We ran r²SCAN on cubic niobium mononitride (NbN) in Fm-3m, no. 225 (in shear on (001) along [100], other stresses relaxed) (remark: in r2SCAN the structure is unstable, or nearly so, even before it's strained) and found that its d(Nb–N) of the most stretched bond at shear strain γ = 11% is 2.221 Å, its d(Nb–N) of the most stretched bond at shear strain γ = 11.4% is 2.222 Å, its d(Nb–N) of the most stretched bond at shear strain γ = 11.8% is 2.223 Å, its d(Nb–N) of the most stretched bond at shear strain γ = 12.2% is 2.224 Å and its d(Nb–N) of the most stretched bond at shear strain γ = 14% is 2.229 Å.